DFT results

CuZn3 (space group P63/mmc, #194)
functional: r²SCAN
unscreened free-electron (Drude) plasma energy: 9.28 eV
minimum unscreened plasma energy over polarizations: 9.12 eV
energy of the lowest plasmon mode: 12.69 eV
solar energy absorption of an opaque layer: 24 %
fraction of daylight transmitted by a 10-nm-thick film: 17 %
hyperbolic bandwidth: 0.00 eV